Computed values

band alignment in G0W0 (on r²SCAN's bands) predicts that rhombohedral TiPb3O6(10-14) (No. 146) has a G0W0 ionization potential of 6.96 eV and an electron affinity χ at the G_0W_0 level of 4.21 eV.
VASP (PBEsol) predicts that CuInSe2 with Li impurities at 10^18 cm⁻³, obtained under growth conditions of T = 600 °C, anion share 1 and Cu share 0.8 has a log10 p (cm^-3) of 20.88, an acceptor ionization energy of 0.0386 eV, a base-10 logarithm of the compensating charge per cubic centimeter of 19.88 and a dopant chemical potential relative to saturation of -0.675 eV.